MgCd2STe2 [I-4m2] was studied in DFT-LDA, where its minimum optical phonon frequency ω_min at the Γ point (imaginary modes negative) equals 37.70 cm^-1.

KAuCl2 [P6_3/mmc] was studied in AM05, where its minimum optical phonon frequency ω_min at the Γ point (imaginary modes negative) equals 10.97 cm^-1.